Calculated properties

r2SCAN meta-GGA run on Cu2InAlSe4 (space group I-4), (110) surface finished: specific surface energy = 0.55 J m⁻²